Simulation summary

When tetragonal CsSrBi in P4/nmm (under 3 GPa) is calculated with SG4, the hole effective mass m_h* harmonically averaged over directions is 0.634 m_0, the Hill-averaged shear modulus G_H is 5.19 GPa, the E_Hill is 14.60 GPa, the second-order elastic constant C11 is 37.43 GPa and the second-order elastic constant C12 is 17.70 GPa.

We ran r2SCAN+rVV10 on monoclinic Sn2SeTe in Cm (-0.5% strain applied along the [100] axis) and found that its hole effective mass m_h* harmonically averaged over directions is 0.159 m_0, its strain energy per atom is 0.134 meV/atom and its σ_uniaxial (tensile > 0) is -0.264 GPa.

We ran MGGAC on Ba2CeSnO6 in Fm-3m (remark: doubtful) and found that its hole effective mass m_h* harmonically averaged over directions is 1.623 m_0.

When trigonal AlSbSiS in P3m1 is calculated with rev-vdW-DF2 (remark: doubtful), the hole effective mass m_h* harmonically averaged over directions is 0.213 m_0.

We ran WC on rhombohedral Cd4ZnS5 in R3m and found that its hole effective mass m_h* harmonically averaged over directions is 0.320 m_0.

We ran SCAN on tetragonal CaTiO3 in I4/mcm (-0.75% uniaxial strain along [001]) and found that its hole effective mass m_h* harmonically averaged over directions is 1.889 m_0, its strain energy per atom is 0.820 meV/atom and its σ_uniaxial (tensile > 0) is -2.696 GPa.

We ran GLLB-SC on Zr4Rh4SbAs3 in P-43m and found that its hole effective mass m_h* harmonically averaged over directions is 0.349 m_0.

We ran LAK on tetragonal Cs2TeCl4Br2 in I4/mmm and found that its hole effective mass m_h* harmonically averaged over directions is 1.327 m_0.

When orthorhombic Al4GaNP4 in Imm2 is calculated with TASK, the hole effective mass m_h* harmonically averaged over directions is 0.440 m_0.

When Sr2ZrPdO6 in Fm-3m is calculated with OFR2, the hole effective mass m_h* harmonically averaged over directions is 2.085 m_0.

We ran mBJ on CaAl2ZrO6 in P4/mmm and found that its hole effective mass m_h* harmonically averaged over directions is 0.926 m_0.

We ran DFT-PBEsol on monoclinic In2Ga2P3As in Pm (remark: doubtful: the gap is so narrow that the bands may be inverted) and found that its hole effective mass m_h* harmonically averaged over directions is 0.095 m_0.

When C5H7I2N5 in Pnma is calculated with DFT (LDA) (remark: doubtful), the hole effective mass m_h* harmonically averaged over directions is 4.892 m_0.

We ran DFT-r2SCAN on monoclinic Al3SiCP2N in Cm (remark: doubtful: the gap is so narrow that the bands may be inverted) and found that its hole effective mass m_h* harmonically averaged over directions is 0.395 m_0.

When tetragonal Hg2GeS4 in I-42m is calculated with DFT-r2SCAN (remark: doubtful), the hole effective mass m_h* harmonically averaged over directions is 0.934 m_0.

We ran SCAN on tetragonal GeTiO3 in P4mm (under 4 GPa) and found that its hole effective mass m_h* harmonically averaged over directions is 0.597 m_0.